Calculated properties

hexagonal Hf6RuAl2 in P-62m, #189, neutral Ru on the Al site, simulation box of 27 atoms by AM05 => DOS within ~0.4 eV of EF 0.998 states/eV per atom
hexagonal CaRh3Sn2 in P6mm, #183, neutral Sn on the Rh site, simulation box of 36 atoms by hybrid DFT (HSE06) => DOS within ~0.4 eV of EF 0.298 states/eV per atom
L12 TiPt3 in Pm-3m, Zr substituting for Pt, 3.7% Zr by HSE12s => DOS within ~0.4 eV of EF 0.376 states/eV per atom
NbW4AlN6 in P3m1 by MS2 => DOS within ~0.4 eV of EF 0.589 states/eV per atom